First-principles data

| Compound | Space group | Functional | Result |
|---|---|---|---|
| GeSb₄Te₄ | P-3m1 | r²SCAN+rVV10 | band centre from the Fermi level (filled shells, Sb 5p) -3.81 eV; electrons per atom (filled shells, Te 5s) 1.8; band centre from the Fermi level (filled shells, Te 5s) -11.82 eV; electrons per atom (filled shells, Te 5p) 4.2; band centre from the Fermi level (filled shells, Te 5p) -3.38 eV |
| AuGe3Te4 | Imm2 | r²SCAN+rVV10 | band centre from the Fermi level (filled shells, Te 5s) -11.66 eV; electrons per atom (filled shells, Te 5p) 4.1; band centre from the Fermi level (filled shells, Te 5p) -3.39 eV |
| mercury thallium telluride Hg₂Tl₆Te₃ | P-1 | r²SCAN+rVV10 | band centre from the Fermi level (filled shells, Te 5s) -11.10 eV; electrons per atom (filled shells, Te 5p) 4.4; band centre from the Fermi level (filled shells, Te 5p) -2.40 eV |
| americium silver zinc phosphide AmAgZnP₂ | P3m1 | r²SCAN | band centre from the Fermi level (filled shells, Zn 3d) -7.46 eV; electrons per atom (filled shells, P 3p) 4.0; band centre from the Fermi level (filled shells, P 3p) -2.93 eV |